Relaxed structures from a DFT study of the aqueous cleavage of the Si-O bond of SiF3-OSi(OH)3 (a cluster model of SiO2) by F⁻; 2 further explicit waters

They can include metastable forms and fragments. Learned potentials proposed many of the starting structures.

The reactants' complex (4 F, 7 H, 6 O and 2 Si atoms, charge -1, singlet), relaxed in B3LYP-D4 in a continuum of water:
19
pbc="F F F"
O -0.291 -0.536 2.049
Si -0.498 0.943 1.431
O 0.849 1.804 1.164
O -1.385 1.886 2.428
O -1.283 0.762 -0.02
Si -1.812 -0.037 -1.272
F -0.69 -0.607 -2.235
F -2.632 0.975 -2.194
F -2.855 -1.184 -0.942
F -0.355 -2.127 0.182
O 2.301 0.95 -0.89
O 1.932 -1.723 -0.888
H -0.307 -1.277 1.329
H 1.421 1.518 0.393
H -2.134 1.486 2.893
H 2.175 -0.038 -0.915
H 1.943 1.274 -1.73
H 2.583 -2.16 -0.319
H 1.039 -1.91 -0.464

The products' complex (4 F, 7 H, 6 O and 2 Si atoms, charge -1, singlet), relaxed in B3LYP-D4 in a continuum of water:
19
pbc="F F F"
O -3.257 1.631 0.874
Si -1.79 0.996 0.516
O -0.763 2.228 0.806
O -1.726 0.551 -1.063
O -1.545 -0.304 1.478
Si 1.329 -1.856 -0.684
F -0.246 -1.708 -1.315
F 1.761 -0.524 -1.548
F 1.463 -3.302 -1.424
F 2.905 -1.991 -0.108
O 1.623 2.127 -0.463
O 0.7 -1.692 0.847
H -4.025 1.043 0.853
H 0.122 2.204 0.356
H -1.247 -0.278 -1.268
H 1.721 1.248 -0.874
H 2.367 2.192 0.157
H -0.746 -0.858 1.296
H 1.353 -1.706 1.564

An intermediate (4 F, 7 H, 6 O and 2 Si atoms, charge -1, singlet), relaxed in B3LYP-D4 in a continuum of water:
19
pbc="F F F"
O 0.947 -1.053 1.747
Si 1.279 0.382 1.044
O 0.337 1.609 1.554
O 2.779 0.831 1.524
O 1.215 0.238 -0.577
Si 0.408 -0.082 -1.962
F 1.766 0.144 -2.922
F -0.355 1.128 -2.751
F 0.287 -1.622 -2.495
F -1.094 -0.355 -1.113
O -1.119 -2.443 0.669
O -2.12 1.693 0.408
H 0.19 -1.595 1.401
H -0.572 1.7 1.167
H 3.492 0.179 1.463
H -1.321 -1.788 -0.029
H -1.905 -2.457 1.237
H -2.273 2.497 -0.111
H -1.939 0.995 -0.254

An intermediate (4 F, 7 H, 6 O and 2 Si atoms, charge -1, singlet), relaxed in B3LYP-D4 in a continuum of water:
19
pbc="F F F"
O -1.006 0.373 -2.987
Si -0.952 0.247 -1.352
O -1.804 1.511 -0.73
O -1.679 -1.2 -1.017
O 0.518 0.155 -0.732
Si 1.475 0.973 0.454
F 2.4 1.569 1.748
F 1.524 2.439 -0.37
F 2.89 0.414 -0.281
F 0.056 1.453 1.308
O -0.712 -2.144 1.372
O 1.44 -0.665 1.47
H -0.736 1.213 -3.388
H -1.457 1.784 0.141
H -2.595 -1.345 -1.298
H 0.604 -1.235 1.43
H -0.479 -3.084 1.313
H -1.143 -1.926 0.512
H 1.656 -0.533 2.407

An intermediate (4 F, 7 H, 6 O and 2 Si atoms, charge -1, singlet), relaxed in B3LYP-D4 in a continuum of water:
19
pbc="F F F"
O -2.522 -1.64 -1.345
Si -1.111 -1.249 -0.626
O 0.02 -1.857 -1.62
O -1.073 -1.788 0.907
O -0.898 0.398 -0.47
Si 0.062 1.633 1.179
F -1.448 1.551 1.882
F 1.455 1.509 0.202
F 0.746 2.655 2.283
F -0.486 2.834 0.15
O 2.39 -0.65 -1.227
O 0.442 0.126 1.911
H -3.346 -1.485 -0.859
H 0.932 -1.467 -1.533
H -0.525 -1.185 1.483
H -0.933 0.95 -1.267
H 1.351 -0.16 1.742
H 2.818 -0.34 -2.04
H 2.127 0.165 -0.75
